DFT (r2SCAN) run on interstitial carbon impurity at the Σ17 asymmetric grain boundary (1 -5 5)/(-7 -1 1) in body-centred cubic molybdenum, misorientation angle 61.9°, site 27 of 64, sorted from most to least stable with an ML potential, 0.71 solute atoms nm⁻² (remark: not checked against measurements) finished: segregation energy relative to the most stable bulk Mo site (negative = bound) = -0.93 eV